1. solution equilibrium [Ge(OH)6]^2- + C7H6O3 <=> [Ge(C7H4O3)(OH)4]^2- + 2 H2O with water as the solvent, ligand, in any protonation state: salicylate: ωB97M-V/SMD//B3LYP-D4 with no outer waters (remark: not checked against measurements, and ωB97M-V/SMD's mean absolute error on binding constants is 9.3 log units) log_10 K (25 °C) 13.7, ΔrG° at 25 °C -77.9 kJ mol⁻¹
2. ligand-exchange equilibrium [Zr(OH)4(H2O)2] + C7H6O3 ⇌ [Zr(C7H5O3)(OH)3(H2O)2] + H2O in water, ligand, in any protonation state: salicylate: LC-ωPBE-D3(BJ)/SMD//B3LYP-D4 with no outer waters (remark: not checked against measurements, and ωB97M-V/SMD's mean absolute error on binding constants is 9.3 log units) log_10 K (25 °C) 6.6
3. ligand-exchange equilibrium [Sb(C2H3O2)(OH)2(H2O)] + C2H4O2 ⇌ [Sb(C2H3O2)2(OH)(H2O)] + H2O in water, ligand, in any protonation state: acetate: PBE0-D3(BJ)/SMD//B3LYP-D4 with no outer waters (remark: not checked against measurements, and ωB97M-V/SMD's mean absolute error on binding constants is 9.3 log units) log_10 K (25 °C) -1.5
4. aqueous reaction [As(C3H2O4)(OH)4]⁻ + C3H4O4 → [As(C3H3O4)2(OH)4]⁻, ligand, in any protonation state: malonate: ωB97M-V/C-PCM//B3LYP-D4 with no outer waters (remark: not checked against measurements, and ωB97M-V/SMD's mean absolute error on binding constants is 9.3 log units) log_10 K (25 °C) -1.6
5. addition of neutral C2H4O2 to [B(C2H3O2)(OH)2] yielding [B(C2H3O2)2(OH)(H2O)] in aqueous medium, ligand, in any protonation state: acetate: ωB97M-V/SMD//B3LYP-D4 with 12 explicit outer waters plus a DLPNO-CCSD(T) correction found without them (remark: not checked against measurements, and ωB97M-V/SMD's mean absolute error on binding constants is 2.5 log units) log_10 K (25 °C) 0.0
6. binding of C2H6O2 to [WO4]²⁻ in water to give [WO3(C2H4O2)(H2O)]²⁻, ligand, in any protonation state: ethylene glycol: PBE0-D3(BJ)/SMD//B3LYP-D4 with 12 explicit outer waters (remark: not checked against measurements, and ωB97M-V/SMD's mean absolute error on binding constants is 2.5 log units) log_10 K (25 °C) -3.9
7. the aqueous equilibrium [WO2(C2HO4)(C2H2O4)(OH)(H2O)] + C2H2O4 ⇌ [WO2(C2HO4)2(C2H2O4)(H2O)] + H2O, ligand, in any protonation state: oxalate: ωB97M-V/SMD//B3LYP-D4 with no outer waters (remark: not checked against measurements, and ωB97M-V/SMD's mean absolute error on binding constants is 9.3 log units) log_10 K (25 °C) -3.7, ΔrG° at 25 °C 20.9 kJ mol⁻¹
8. aqueous complex formation ([Hf(OH)2(H2O)6]^2+ + C2H5NO2 = [Hf(C2H4NO2)(OH)(H2O)4]^2+ + 3 H2O), ligand, in any protonation state: acetohydroxamate: ωB97M-V/C-PCM//B3LYP-D4 with no outer waters (remark: not checked against measurements, and ωB97M-V/SMD's mean absolute error on binding constants is 9.3 log units) log_10 K (25 °C) 12.4